Simulation summary

| formula | symmetry | system | theory | remark | result | experimental value |
|---|---|---|---|---|---|---|
| Cd₂Zn₄Se₃Te₃ | P3m1 | neutral vacancy on the Te sublattice (site 1 of 3), supercell size: 36 atoms | HSE06@PBE | - | computed largest eigenvalue gap in the neighborhood of the Fermi level 1.225 eV; computed HOMO-LUMO energy gap ΔE_HL 1.225 eV | - |
| Ni | - | (0 0 1) face, 6.9 Å slab | DFT-PBE | - | electronic density of states near the Fermi level (within about 0.2 eV) 1.738 states/eV per atom; near-E_F spin polarization -81.88 %; maximum spin magnetic moment on a single atom 0.756 Bohr magnetons | - |
| L10 CoPt | P4/mmm | (1 1 0) face, 3.8 Å slab | DFT-r2SCAN | - | net magnetic moment μ 1.33 μB per atom | - |
| ScHfCo2 | Fm-3m | (110) surface, 8.9 Å film | DFT-PBE | - | mean nearest-neighbour distance 2.594 Å; slab thickness between the outermost nuclei 6.920 Å; minimum distance between any two atoms 2.530 Å | - |
| TiTaSi₄ | P2₁/m | (0 1 0) face, 5.3 Å slab | RPBE | - | electronic density of states near the Fermi level (within about 0.2 eV) 0.474 states/eV per atom | - |
| In₂AlAsSb₂ | P3m1 | Zn substitutional on Al, site fraction 1/4 | DFT-r2SCAN | - | substitutional energy 0.38 eV | - |
| SrSi₂ | R-3m | (11-20) face, 7.8 Å slab | DFT-PBEsol | - | vacuum work function 2.96 eV | - |
| CoAl₇ | P2/m | (1 1 0) face, 7.2 Å slab | DFT-r2SCAN | doubtful | electronic density of states near the Fermi level (within about 0.2 eV) 0.534 states/eV per atom | - |
| Ge₃C | P-4m2 | P substitutional on C, site fraction 1/8 | PET-OMat-S (machine-learned potential) | - | substitutional energy -1.38 eV | - |
| CeRuPO | P4/nmm | - | DFT-PBE | - | electronic density of states near the Fermi level (within about 0.4 eV) 1.136 states/eV per atom; near-E_F spin polarization 43.95 %; maximum spin magnetic moment on a single atom 0.399 Bohr magnetons | - |
| SiO₂ | Pna2₁ | (1 0 0) face, 10.2 Å slab | PBE+D4 | doubtful: it includes the strain energy of another functional's geometry | surface energy per unit area 2.03 J/m^2 | SiO2 (amorphous): mean surface energy = 0.26 J/m² (296 K, total surface energy, anhydrous, heat of solution) |
| Rh | Fm-3m | (001) surface, 7.7 Å film | DFT-PBE | - | surface energy per unit area 2.45 J/m^2 | - |